DFT results

CdRhPdZn (space group #216), constrained to the MgRhPdZn lattice | DFT-PBEsol (remark: without LO-TO splitting) | highest phonon wavenumber at q = 0 (without LO–TO splitting) 232 cm⁻¹
HgO₂ (mercury peroxide) (space group #205), under 10 GPa pressure | BEEF-vdW (remark: without LO-TO splitting) | highest phonon wavenumber at q = 0 (without LO–TO splitting) 794 cm⁻¹
Cd₃Hg₂S₄Te (space group #44) | N12 (remark: without LO-TO splitting) | highest phonon wavenumber at q = 0 (without LO–TO splitting) 270 cm⁻¹
Mn₃HgS₂Te₂ (space group #156) | PET-OMat-S (machine-learned potential) (remark: not the ground state; without LO-TO splitting) | highest phonon wavenumber at q = 0 (without LO–TO splitting) 288 cm⁻¹
GdGaO₃ (gadolinium orthogallate) (space group #167) | DFT-PBEsol (remark: without LO-TO splitting) | highest phonon wavenumber at q = 0 (without LO–TO splitting) 704 cm⁻¹
LaAuNiZn (space group R3m) | PET-OMat-S (machine-learned potential) (remark: without LO-TO splitting) | highest phonon wavenumber at q = 0 (without LO–TO splitting) 189 cm⁻¹
ZnCrF₆ (space group #148) | SevenNet-0 (machine-learned potential) (remark: without LO-TO splitting) | highest phonon wavenumber at q = 0 (without LO–TO splitting) 550 cm⁻¹
YPd₂Al₃ (space group #191), (101̄0) plane strained biaxially by +1.5% | DFT-r2SCAN (remark: without LO-TO splitting) | highest phonon wavenumber at q = 0 (without LO–TO splitting) 449 cm⁻¹